DFT results

rhombohedral Fe6TeSe5 in R3, #146
functional: DFT (PBE)
unit-cell parameter a: 6.397 Å
c-axis lattice parameter: 18.07 Å
density: 6.670 g/cm^3
average nearest-neighbor distance ⟨d_NN⟩: 2.477 Å
shortest center-to-vertex distance in the Te coordination polyhedron: 2.871 Å
maximum distance from Te to its first-shell neighbors: 2.872 Å

hexagonal LiNbO2 in P63/mmc, #194, ε_biax = -1% in the (11-20) plane
functional: DFT (PBEsol)
unit-cell parameter a: 2.872 Å
c-axis lattice parameter: 10.29 Å
density: 5.917 g/cm^3
average nearest-neighbor distance ⟨d_NN⟩: 2.082 Å
shortest center-to-vertex distance in the O coordination polyhedron: 2.072 Å
maximum distance from O to its first-shell neighbors: 2.124 Å
observed: unstrained LiNbO2 (hexagonal, P63/mmc): a = 2.906, c = 10.447 Å (X-ray powder diffraction)

tetragonal KLaRu2O6 in P4/mmm, #123, -1.2% strain applied along the [001] axis
functional: DFT (PBE)
unit-cell parameter a: 4.024 Å
c-axis lattice parameter: 7.640 Å
density: 6.390 g/cm^3
average nearest-neighbor distance ⟨d_NN⟩: 2.114 Å
shortest center-to-vertex distance in the O coordination polyhedron: 1.866 Å
maximum distance from O to its first-shell neighbors: 2.031 Å

orthorhombic In2GaP3 in Imm2, #44
functional: DFT (PBEsol)
unit-cell parameter a: 4.041 Å
lattice parameter b: 12.15 Å
c-axis lattice parameter: 5.745 Å
density: 4.619 g/cm^3
average nearest-neighbor distance ⟨d_NN⟩: 2.420 Å